Computed values

formula  symmetry  method  result  experiment
CuNb₂C MAX phase  -  r2SCAN+rVV10  theoretical density 7.84 g/cm^3; E_hull (compound itself excluded from the hull) 207 meV/atom; cohesive energy 6.59 eV per atom; DOS at EF 0.64 per eV per atom  -
BaSO₄  #216  r²SCAN  theoretical density 4.00 g/cm^3; E_hull (compound itself excluded from the hull) 152 meV/atom; cohesive energy 5.03 eV per atom  BaSO4 (Pnma): cohesive energy = 2929 kJ/mol (298 K, enthalpy of atomisation at 298.15 K); BaSO4 (rhombic, Pnma): density = 4.5 g/cm³